Calculated properties

At the WC level, SrGa2H2 (P-3m1) shows a N(E) within ~0.2 eV of EF of 0.048 states/eV per atom.
At the HISS level, Hf2GaC (R-3m) (+0.75% uniaxial strain along [11-20]) shows a N(E) within ~0.2 eV of EF of 0.219 states/eV per atom, an average band velocity magnitude at EF of 6.892 10⁵ m/s, an elastic strain energy of 0.800 meV/atom and a uniaxial stress (tension positive) of 2.064 GPa.
According to HSE12s+SOC, dihafnium sulfide (P6_3/mmc) ((10-10) in-plane biaxial strain of +2.4%, no out-of-plane cell relaxation) (remark: doubtful) has a N(E) within ~0.2 eV of EF of 0.420 states/eV per atom.
According to rev-vdW-DF2, L12 VRh3 (uniaxial strain ∥ [111]: +0.75%) has a N(E) within ~0.2 eV of EF of 0.615 states/eV per atom, an average band velocity magnitude at EF of 4.778 10⁵ m/s, an elastic strain energy of 1.136 meV/atom and a uniaxial stress (tension positive) of 3.597 GPa.
At the DFT (PBEsol) level, Lu2AsTe (R3m) shows a N(E) within ~0.2 eV of EF of 0.447 states/eV per atom, an average band velocity magnitude at EF of 4.329 10⁵ m/s, an arithmetic mean of the Voigt and Reuss shear moduli of 49.62 GPa, a Hill Young's modulus EH of 122.9 GPa, a single-crystal elastic constant C11 of 131.6 GPa and a single-crystal elastic constant C12 of 45.67 GPa.
According to hybrid DFT (HSE06), VS2 (P42/mnm) has a N(E) within ~0.2 eV of EF of 0.491 states/eV per atom.
In the lab, Co2MnGa (Fm-3m) shows an ordered moment of 3 μB (L21, for Mn). According to rev-vdW-DF2, full-Heusler Co2MnGa has a N(E) within ~0.2 eV of EF of 0.575 states/eV per atom, an average band velocity magnitude at EF of 1.935 10⁵ m/s, a spin polarization near EF of 75.12 % and a largest atomic spin magnetic moment of 2.668 μ_B.
According to DFT (LDA), YZnP (P-6m2) (in the YCuP lattice) has a N(E) within ~0.2 eV of EF of 0.101 states/eV per atom.
According to DFT (PBEsol), Rh2PtCu3 (Amm2) (under +4.5% shear between [100] and [010]) has a N(E) within ~0.2 eV of EF of 1.157 states/eV per atom, an elastic strain energy of 8.584 meV/atom and a shear stress component of 4.842 GPa.
According to DFT (PBEsol), orthorhombic OsB2 (Pmmn) (-2% biaxial strain in the (001) plane) has a N(E) within ~0.2 eV of EF of 0.196 states/eV per atom, a Drude plasma energy ħω_p averaged over directions of 4.854 eV, a bulk resistivity × MFP, directional mean of 13.84 10⁻¹⁶ Ω m², an elastic strain energy of 16.57 meV/atom and an average of the two in-plane principal stresses (tension taken as positive) of -15.37 GPa.
At the r²SCAN+rVV10 level, TiCoAl (I4mm) (uniaxial strain ∥ [001]: -1.5%) shows a N(E) within ~0.2 eV of EF of 0.931 states/eV per atom, an average band velocity magnitude at EF of 2.182 10⁵ m/s, a Drude plasma energy ħω_p averaged over directions of 3.348 eV, an ωp (basal plane) of 3.250 eV, a Drude plasma frequency for light polarized along c of 3.537 eV and a bulk resistivity × MFP, directional mean of 12.88 10⁻¹⁶ Ω m².
According to rVV10, Tl2O2ClI (Pmm2) (+1.2% (001) biaxial strain) has a N(E) within ~0.2 eV of EF of 0.196 states/eV per atom, an elastic strain energy of 2.040 meV/atom and an average of the two in-plane principal stresses (tension taken as positive) of 1.106 GPa.
According to hybrid DFT (HSE06), Ag2Te2Se (C2/m) (under +3.6% shear between [100] and [010]) has a N(E) within ~0.2 eV of EF of 0.359 states/eV per atom, an elastic strain energy of 0.657 meV/atom and a shear stress component of 0.231 GPa.
According to hybrid DFT (HSE06), MnFeCoSn (Pmmm) (in the MnCoRuSn lattice) has a N(E) within ~0.2 eV of EF of 0.351 states/eV per atom, a spin polarization near EF of -36.06 % and a largest atomic spin magnetic moment of 4.049 μ_B.
According to HISS, Ge2W (I4/mmm) has a N(E) within ~0.2 eV of EF of 0.083 states/eV per atom.
At the vdW-DF-C09 level, HfZrCS (P-6m2) shows a N(E) within ~0.2 eV of EF of 0.194 states/eV per atom.